* Ti(OMe)4 adsorbed on bare Mo(110), associative (non-dissociative) adsorption at 0.89 nm⁻²: vdW-DF2 min. d(Ti–Mo), adsorbate Ti to surface Mo 2.73 Å